Calculated properties

The (001) facet of ε-Sn2Au was studied in RPBE, where its H adsorption energy (RPBE) equals 0.45 eV.
HgMg4S5 in I-4, No. 82 was studied in HSE06, where its net spin moment equals 0.00 μ_B/atom.
Within the study of adsorption in HSE06+D4 (starting from r²SCAN+rVV10's structures), the (10-2) surface of InSb3Se6 in P21/m (remark: at this coverage) is found to have a ΔE_ads of H (HSE06-D4) of 0.82 eV.
Within r²SCAN, NbTi2Ge2 in P4/mbm, No. 127 is found to have a net spin moment of 0.00 μ_B/atom.
TiCrLaCaO6 in Pc, No. 7 was studied in r²SCAN, where its maximum on-site magnetic moment equals 2.33 μB, its μ_0M_s equals 0.00 T and its energy of the lowest non-ferromagnetic order relative to the ferromagnetic state equals -18 meV per magnetic atom.
InGe2SbTe5 in P3m1 was studied in HSE06 with spin-orbit coupling, where its decrease in the HSE06 bandgap on including SOC equals 0.00 eV.
Bi16Au12YLa11 in P-4, No. 81 was studied in HSEsol, where its mean atomic volume equals 26.8 Å^3/atom.
Within r²SCAN+rVV10, PbLaCuS3 in Pnma is found to have a mean atomic volume of 22.0 Å^3/atom.